Compound & Symmetry & Functional & DOS near E$_F$ (about ±0.2 eV) [states/eV per atom] \\
\hline
Mo$_5$Ti & Cmmm & LDA & 0.588 \\